DFT (PBEsol) gives Li4SO3H4 (space group Pm, #6) (remark: doubtful: the cell and its end members may not have kept one structure) a formation energy referenced to the Ama2 phases of LiOH and LiSH of 29.49 meV/atom.